Calculated properties

Co<sub>2</sub>Ir<sub>3</sub>Ru<sub>2</sub>(0 0 1) surface in C2/m, 15.6 Å thick layer | HSE06 | theoretical band gap: 0.00 eV